According to HSE12, Sc2HfZr2Co2 (P1) has a calculated VBM–CBM gap of 0.0 eV.
According to rVV10, a two-dimensional crystal of Bi2Sb4STe8 (#8) (layer number N = 1) has an E_f of -0.1 eV/atom.